With LAK on r2SCAN geometries, we obtain for an O atom (bonded to 2 Ga and 1 Zn; 3.59 Å from the defect) at interstitial H (charge +1; as a hydroxyl; nearest metals Ga at 2.3 Å, Ga at 2.5 Å, Zn at 2.6 Å, Ga at 2.6 Å and Zn at 3.1 Å) in amorphous Ga-Zn oxide (Ga:Zn = 5:1) (remark: such values missed their lab check; a learned potential made the glass) an oxygen-17 quadrupolar coupling C_Q of 5.38 MHz.